Simulation summary

LAK on r²SCAN geometries predicts that a Ga atom (bonded to 5 O; 3.65 Å from the defect) at an O vacancy holding one H (charge +1; as H on metal; the missing O was bonded to 3 Ga; nearest metals Ga at 1.9 Å, Ga at 2.0 Å, Ga at 2.1 Å, Ga at 3.0 Å and Ga at 3.5 Å) in amorphous Ga-Zn oxide (Ga:Zn = 5:1) (remark: such values missed their lab check; a learned potential made the glass) has a C_Q(⁷¹Ga) of 9.8 MHz.
r²SCAN + T-matrix and Boltzmann transport predicts that the point defect Mo_{i} in zinc-blende boron nitride (neutral point defects, number density 1·10²⁰ cm⁻³) (remark: this method missed its lab check) has a mode-averaged phonon-defect scattering rate at 3 THz with only the interatomic force constants (IFCs) perturbed of 4.1 ns⁻¹, a mode-averaged phonon-defect scattering rate at 4 THz with only the interatomic force constants (IFCs) perturbed of 17 ns⁻¹, a mode-averaged phonon-defect scattering rate at 6 THz with only the interatomic force constants (IFCs) perturbed of 200 ns⁻¹, a mode-averaged phonon-defect scattering rate at 8 THz with only the interatomic force constants (IFCs) perturbed of 370 ns⁻¹, a mode-averaged phonon-defect scattering rate at 12 THz with only the interatomic force constants (IFCs) perturbed of 320 ns⁻¹ and a mode-averaged phonon-defect scattering rate at 16 THz with only the interatomic force constants (IFCs) perturbed of 280 ns⁻¹.
r²SCAN on HSE06 geometries predicts that the point defect Rh_{Mg} in B1 magnesium monoxide (charge +2, spin 1/2, about D4h symmetry, nucleus: O with 1 Rh at 1.99 Å and 5 Mg at 2.15 to 2.29 Å, 1.99 Å from the atom with the most spin, mean of 4 alike) (remark: in a test radical the isotropic part was over 25% off the all-electron value) has an isotropic ¹⁷O HFCC of -9.42 MHz and a ¹⁷O dipolar hyperfine coupling T (A∥ = a_iso + 2T) of -12.9 MHz.
rev-vdW-DF2 gives a single chromium adatom supported on monolayer PtSe2 in the 1T phase (remark: the same calculation in r2SCAN+rVV10 missed its lab check on metal adatoms; a closer site of lower spin may have been missed) an Eb of the adatom relative to the free atom (negative = bound) of -1.792 eV.
PBE0-D3(BJ) on r²SCAN+rVV10 geometries gives the reaction Si-OH + H2S → Si-SH + H2O of one molecule with one Si-OH bond in amorphous SiO2 with one OH group per six Si atoms (Si36O75H6 model) (local geometry of one 1.61 Å bond selected for an energetically low transition state: target Si linked to 4 O, outgoing O to 1 H and 1 Si at 125° relative to the reacting bond) (remark: not checked against measurements; the glass is a bond-switching model) an E(pre-reaction complex) − E(empty glass) − E(free molecule) of -0.43 eV.
LAK on r²SCAN geometries gives an O atom (bonded to 3 Ga at 1.87 to 1.90 Å) in amorphous oxide with a metal composition of In:Ga:Zn = 3:2:1 (defect-free quenched configuration #7) (remark: such values missed their lab check; a learned potential made the glass) a ¹⁷O quadrupole coupling constant (C_Q) of 4.35 MHz.
HSE predicts that a nearest-neighbor Al_{Si}–N_{O} pair in sinoite (disilicon dinitride oxide) (minimum-energy configuration at every charge state) (remark: the pair may not be bound; the supercell may bias an open shell's anisotropy; not checked against measurements) has a (0/-1) charge transition level above the VBM at -1.5% hydrostatic volume change of 1.482 eV, a (0/-1) charge transition level above the VBM at +1.5% hydrostatic volume change of 1.461 eV, a Fermi level above EV at which the stable charge state changes between 0 and -1, with -2% biaxial strain in the (001) plane of 1.578 eV, a Fermi level above EV at which the stable charge state changes between 0 and -1, with +2% biaxial strain in the (001) plane of 1.437 eV, a defect level E(0/-1) − Ev, uniaxially stressed along [100] to -1% strain of 1.508 eV and a defect level E(0/-1) − Ev, uniaxially stressed along [100] to +1% strain of 1.423 eV.
RPBE//r²SCAN+rVV10 gives the reaction SiH3(NiPr2) → SiH3* + NiPr2* (dissociative adsorption) on clean TiN(100) (1.16 nm² surface cell) (remark: not checked against measurements) a product energy referenced to the separated reactants, at the energetically preferred site found of 0.62 eV.